Calculated properties

## gaseous MnCp(CO)(CNMe), name: carbonyl(cyclopentadienyl)(methyl isocyanide)manganese
binary-encounter-Bethe (BEB) theory on G0W0 levels//ωB97X-D3(BJ) results
remark: not checked against measurements; a ground state's spin is unsure
electron-impact total ionization cross section (TICS) at 50 eV: 25.6 Å²
electron-impact total ionization cross section (TICS) at 70 eV: 27.4 Å²
electron-impact total ionization cross section (TICS) at 100 eV: 27.0 Å²
electron-impact total ionization cross section (TICS) at 200 eV: 22.2 Å²
electron-impact total ionization cross section (TICS) at 500 eV: 13.4 Å²
electron-impact total ionization cross section (TICS) at 1000 eV: 8.26 Å²

## gaseous Ru(C6H6)(chd), name: (benzene)(1,3-cyclohexadiene)ruthenium
binary-encounter-Bethe (BEB) theory on G0W0 levels//ωB97X-D3(BJ) results
remark: not checked against measurements
electron-impact total ionization cross section (TICS) at 50 eV: 37.8 Å²
electron-impact total ionization cross section (TICS) at 70 eV: 39.3 Å²
electron-impact total ionization cross section (TICS) at 100 eV: 37.8 Å²
electron-impact total ionization cross section (TICS) at 200 eV: 29.6 Å²
electron-impact total ionization cross section (TICS) at 500 eV: 17.2 Å²
electron-impact total ionization cross section (TICS) at 1000 eV: 10.4 Å²

## gaseous W(CO)5(NH3), name: amminepentacarbonyltungsten
binary-encounter-Bethe (BEB) theory on G0W0 levels//ωB97X-D3(BJ) results
remark: not checked against measurements
electron-impact total ionization cross section (TICS) at 50 eV: 23.4 Å²
electron-impact total ionization cross section (TICS) at 70 eV: 25.3 Å²
electron-impact total ionization cross section (TICS) at 100 eV: 25.2 Å²
electron-impact total ionization cross section (TICS) at 200 eV: 20.8 Å²
electron-impact total ionization cross section (TICS) at 500 eV: 12.7 Å²
electron-impact total ionization cross section (TICS) at 1000 eV: 7.80 Å²

## gaseous GaHEt, name: ethylhydridogallium
binary-encounter-Bethe (BEB) theory on G0W0 levels//ωB97X-D3(BJ) results
remark: not checked against measurements
electron-impact total ionization cross section (TICS) at 50 eV: 9.83 Å²
electron-impact total ionization cross section (TICS) at 70 eV: 10.2 Å²
electron-impact total ionization cross section (TICS) at 100 eV: 9.79 Å²
electron-impact total ionization cross section (TICS) at 200 eV: 7.79 Å²
electron-impact total ionization cross section (TICS) at 500 eV: 4.73 Å²
electron-impact total ionization cross section (TICS) at 1000 eV: 2.95 Å²